crystal  case  functional  remark  ionisation energy [eV]
MnPO3  sheet  PBEsol  not the ground state  6.47
CdP2SnS6  ultrathin sheet  PBEsol  doubtful  5.61
ScTeCl  sheet  PBE  -  6.99
MoTe2  ultrathin sheet  LDA  -  5.15